Calculated properties

Hf<sub>4</sub>MgSe<sub>8</sub> [R-3m, rhombohedral] | r2SCAN | near-Fermi-level density of states (DOS, window half-width ≈ 0.4 eV) 0.332 states/eV per atom
IrTa [Pmma, orthorhombic], Ti<sub>Ir</sub> (site 1 of 2), 1 in 12 | r2SCAN | near-Fermi-level density of states (DOS, window half-width ≈ 0.4 eV) 0.751 states/eV per atom